Calculated properties

[rev-vdW-DF2] InGaTeS (Cm), Cm-ordered, unlike-pair fraction 50% (remark: doubtful: the gap is so narrow that the bands may be inverted): average electron effective mass = 0.33 m_0
[SCAN+rVV10] Cd2HgSnTe4 (P1): average electron effective mass = 0.15 m_0
[r2SCAN+D3(BJ)] beta-acetonitrile (C2H3N) (Cmc21), at 2 GPa: average electron effective mass = 1.02 m_0
[LDA] Li2PdSe2 (Cmc21) (remark: doubtful: the gap is so narrow that the bands may be inverted): average electron effective mass = 0.48 m_0
[MVS] C20H17ClN2O4 (P1), under 4.5 GPa pressure (remark: doubtful): average electron effective mass = 4.95 m_0
[WC] orthorhombic tridymite (SiO2) (C2221), +1% uniaxial strain along [100]: average electron effective mass = 1.30 m_0; vs experimental value: SiO2 (amorphous): electron mass = 0.5 m_e (film, tunnelling effective mass, thermally grown thin oxide, Fowler-Nordheim tunnelling)
[MVS] ordered Mg0.4Zn0.6S (Imm2), +1% uniaxial deformation along [010]: average electron effective mass = 0.25 m_0
[r2SCAN] BaSc2HfO6 (P4/mmm), in the unit cell of BaAl2HfO6: average electron effective mass = 0.51 m_0